Simulation summary

orthorhombic Ca2B2O5 [P212121, no. 19], (102) face, terminated by O (out of CaBO2), with Ca (out of CaO), BO, O (out of CaO), CaBO (out of CaBO2) and CaO2 beneath, from the bulk band edges
functional: r²SCAN
ionization potential: 5.68 eV

HfZrO4 [Pc], W on Hf's site next to interstitial H, an ordered alloy
functional: PBE0
(2+/3+) thermodynamic transition level above the valence band edge: 3.28 eV
(+/2+) thermodynamic transition level above the valence band edge: 3.60 eV
(0/+) thermodynamic transition level above the valence band edge: 4.19 eV
(-/0) thermodynamic transition level above the valence band edge: 4.52 eV
(2-/-) thermodynamic transition level above the valence band edge: 5.01 eV

Sr4Ca3Sn3N2 [Cmmm], (021) surface, ending in half a plane of Sn over Sr
functional: r²SCAN
surface energy: 0.85 J/m2

tetragonal NbSiTe [P4/nmm, no. 129]
functional: r²SCAN+rVV10
single-layer strain on separation from the parent crystal: 0.0 %
centre-to-centre layer separation in the crystal: 10.10 Å
shortest interatomic distance between layers: 4.14 Å